Simulation summary

| formula | symmetry | functional | result |
|---|---|---|---|
| Hf4Ru5Sn | P4/mmm | DFT (r2SCAN) | 5d-projected local density of states at the Fermi level per eV per hafnium atom 0.13; 4d-projected local density of states at the Fermi level per eV per ruthenium atom 0.12; 5s-projected local density of states at the Fermi level per eV per tin atom 0.002; 5p-projected local density of states at the Fermi level per eV per tin atom 0.030 |
| Cm2Cu2I | P-6m2 | r2SCAN+rVV10 | Fermi-level density of states projected onto Cm 6d orbitals (eV⁻¹ per Cm atom) 0.71; Fermi-level density of states projected onto Cm 5f orbitals (eV⁻¹ per Cm atom) 0.12; 3d-projected local density of states at the Fermi level per eV per copper atom 0.056; 5p-projected local density of states at the Fermi level per eV per iodine atom 0.041 |